Simulation summary

r2SCAN+rVV10 shifted to the HSE06 gap run on Pa3IBr7 in P3m1 finished: n∞ = 2.98, electronic contribution to the dielectric constant = 8.87, n(589 nm) = 2.08, birefringence in the long-wavelength limit = 0.989, birefringence value (Δn) at λ = 589 nm = 0.592, lowest photon energy with direct absorption coefficient α_dir ≥ 1 μm⁻¹ = 0.99 eV
r2SCAN+U shifted to the HSE06 gap run on Dy2VO5 in P21/c finished: n∞ = 1.97, electronic contribution to the dielectric constant = 3.89, n(589 nm) = 2.01, birefringence in the long-wavelength limit = 0.133, birefringence value (Δn) at λ = 589 nm = 0.142, Abbe number = 31
r2SCAN+rVV10 shifted to the HSE06 gap run on C6H5AlO6P2 in P21/c finished: n∞ = 1.74, electronic contribution to the dielectric constant = 3.02, n(589 nm) = 1.77, birefringence in the long-wavelength limit = 0.174, birefringence value (Δn) at λ = 589 nm = 0.201, Abbe number = 28
r2SCAN shifted to the HSE06 gap run on Na2RuO4 in P2_1/c, No. 14 finished: n∞ = 2.14, electronic contribution to the dielectric constant = 4.59, n(589 nm) = 2.32, birefringence in the long-wavelength limit = 0.139, birefringence value (Δn) at λ = 589 nm = 0.310, lowest photon energy with direct absorption coefficient α_dir ≥ 1 μm⁻¹ = 2.51 eV
r2SCAN shifted to the HSE06 gap run on Ti2RhIrSb2 in Pm, No. 6 finished: n∞ = 3.86, electronic contribution to the dielectric constant = 14.9, n(589 nm) = 4.73, birefringence in the long-wavelength limit = 0.002, birefringence value (Δn) at λ = 589 nm = 0.009, lowest photon energy with direct absorption coefficient α_dir ≥ 1 μm⁻¹ = 2.31 eV
r2SCAN shifted to the HSE06 gap+SOC run on Na3Bi2ScS6 in C2/m, No. 12 finished: n∞ = 2.81, electronic contribution to the dielectric constant = 7.88, n(589 nm) = 3.33, birefringence in the long-wavelength limit = 0.346, birefringence value (Δn) at λ = 589 nm = 0.679, lowest photon energy with direct absorption coefficient α_dir ≥ 1 μm⁻¹ = 2.31 eV
r2SCAN+rVV10 shifted to the HSE06 gap run on PbHg2Cl6 in P-1, No. 2 finished: n∞ = 1.99, electronic contribution to the dielectric constant = 3.96, n(589 nm) = 2.05, birefringence in the long-wavelength limit = 0.200, birefringence value (Δn) at λ = 589 nm = 0.216, Abbe number = 22
r2SCAN+rVV10 shifted to the HSE06 gap run on C26H32N10NiS2 in P-1, No. 2 finished: n∞ = 1.70, electronic contribution to the dielectric constant = 2.90, n(589 nm) = 1.73, birefringence in the long-wavelength limit = 0.162, birefringence value (Δn) at λ = 589 nm = 0.177, Abbe number = 36
r2SCAN shifted to the HSE06 gap run on anti-Ruddlesden-Popper Ca4P2O finished: n∞ = 2.52, electronic contribution to the dielectric constant = 6.34, n(589 nm) = 2.82, birefringence in the long-wavelength limit = 0.076, birefringence value (Δn) at λ = 589 nm = 0.196, lowest photon energy with direct absorption coefficient α_dir ≥ 1 μm⁻¹ = 2.31 eV
r2SCAN+rVV10 shifted to the HSE06 gap run on K4La3CeTe8 in R-3m finished: n∞ = 2.30, electronic contribution to the dielectric constant = 5.31, n(589 nm) = 2.46, birefringence in the long-wavelength limit = 0.133, birefringence value (Δn) at λ = 589 nm = 0.182, lowest photon energy with direct absorption coefficient α_dir ≥ 1 μm⁻¹ = 3.26 eV
r2SCAN shifted to the HSE06 gap+SOC run on β-cadmium monouranate finished: n∞ = 2.10, electronic contribution to the dielectric constant = 4.42, n(589 nm) = 2.17, birefringence in the long-wavelength limit = 0.262, birefringence value (Δn) at λ = 589 nm = 0.298, Abbe number = 23
r2SCAN+rVV10 shifted to the HSE06 gap run on Rb4Zr3Te16 in C2/c finished: n∞ = 3.15, electronic contribution to the dielectric constant = 9.91, n(589 nm) = 4.07, birefringence in the long-wavelength limit = 0.666, birefringence value (Δn) at λ = 589 nm = 1.272, lowest photon energy with direct absorption coefficient α_dir ≥ 1 μm⁻¹ = 1.62 eV